DFT results

Compound & Symmetry & Case & Theory & Remark & Surface energy [J/m2] \\
\hline
Al3SiCN3 & Pmn21 & (110) surface & DFT (r2SCAN) & - & 2.03 \\
BaTiSi$_{2}$O$_{7}$ & P4bm & (001) slab & DFT (r2SCAN) & may be polar & 1.09 \\
CaY3O2N2 & C2/m & (201) surface & DFT (r2SCAN) & - & 1.34 \\
Cu$_{2}$HgSiSe$_{4}$ & I-42m & (001) slab & DFT (r2SCAN) & - & 0.29 \\
Pt$_{2}$Hf$_{3}$O$_{10}$ & C2/m & (201) slab & DFT (r2SCAN) & - & 1.33 \\
Ac$_{2}$Be$_{2}$O$_{5}$ & C2/c & (111) slab & DFT (r2SCAN) & - & 1.18 \\
BeZnSnGeAs$_{4}$ & I-4 & (102) slab & DFT (r2SCAN) & - & 0.81 \\
AgGa$_{3}$ & Pm-3m & (211) slab & r²SCAN+rVV10 & - & 0.59 \\
AgScS$_{2}$ & I4$_{1}$/amd & (211) slab & DFT (r2SCAN) & - & 0.50 \\
GeSi$_{3}$ & R-3m & (10-14) slab & DFT (r2SCAN) & - & 1.31 \\
Cu$_{3}$AlGeS$_{5}$ & P1 & (001) slab & DFT (r2SCAN) & - & 0.53 \\
Ta6MnFe17Ga8 & I4mm & (110) surface & DFT (r2SCAN) & - & 2.43 \\
KLiZnSbP & P4/nmm & (110) slab & r²SCAN+rVV10 & perhaps lowered by a distortion & 0.58 \\
Li16Cu3Ag4AuSb8 & P-4m2 & (111) surface & r²SCAN+rVV10 & - & 0.66 \\
K2Ba6Cd7Sn9Ge30 & R3 & (10-10) surface & r²SCAN+rVV10 & perhaps lowered by a distortion & 0.79 \\
Hg$_{4}$Se$_{3}$S & Pmn2$_{1}$ & (120) slab & r²SCAN+rVV10 & perhaps lowered by a distortion & 0.25 \\
Mg6B2N & P-3m1 & (0001) surface & DFT (r2SCAN) & - & 0.66 \\
B2 LaMg & - & (110) slab & DFT (r2SCAN) & - & 0.83 \\
Ca2SnO4 & Pbca & (100) surface & DFT (r2SCAN) & - & 1.20 \\
Ir$_{2}$Ga$_{2}$Si & P-3m1 & (01-11) slab & DFT (PBEsol) & - & 1.27 \\
hexagonal MgB$_{2}$ & - & (0001) slab & DFT (r2SCAN) & - & 2.09 \\
Ca3N2 & Pbca & (100) surface & DFT (r2SCAN) & - & 1.05 \\
CdZnAsP & P2$_{1}$2$_{1}$2$_{1}$ & (210) slab & DFT (r2SCAN) & - & 0.65 \\
Sr3V2O8 & R-3m & (11-23) surface & DFT (r2SCAN) & - & 0.77 \\
ZrAg$_{2}$ & P6/mmm & (11-20) slab & DFT (r2SCAN) & - & 1.55 \\
CuTe$_{2}$ & Imm2 & (132) slab & DFT (PBEsol) & - & 0.16 \\
gamma-Mg$_{2}$GeO$_{4}$ & - & (310) slab & DFT (r2SCAN) & - & 2.00 \\
Cd$_{2}$PCl & I-42d & (110) slab & DFT (r2SCAN) & - & 0.35 \\
La$_{3}$Ga$_{5}$O$_{12}$ & C2 & (11-1) slab & DFT (r2SCAN) & - & 1.01 \\
CuHgCdInS4 & I-4 & (101) surface & r²SCAN+rVV10 & may be polar & 0.68 \\
Cr3ReB8 & Pm & (111) surface, no spin & DFT (r2SCAN) & - & 2.29 \\
BaCa3Sc2Ta2O12 & Pn-3 & (310) surface & DFT (r2SCAN) & - & 1.53 \\